Simulation summary

* Ba5 N5 Nb1 in Pbcm: DFT-HSE06 calculated min. direct gap 2.05 eV, calculated fundamental gap including spin–orbit effects 1.92 eV
* C10H15ClN4OSZn in P-1: r2SCAN+rVV10 effective mass of electrons 30.00 m_e
* LiBa3Mo2O9 in P-3m1: r2SCAN+U formation energy from the elements -2.67 eV atom⁻¹
* B4 Ca1 Ni4 in P42/n: DFT-r2SCAN average QTAIM charge of Ca 1.41 e, average QTAIM charge of Ni -0.02 e, average QTAIM charge of B -0.33 e